Computed values

With r2SCAN+rVV10, we obtain for Y6Bi2TeSe3 (space group C2/m) a Re(ε) at 633 nm of 2.3 and an imaginary part of the dielectric function at 633 nm of 6.8.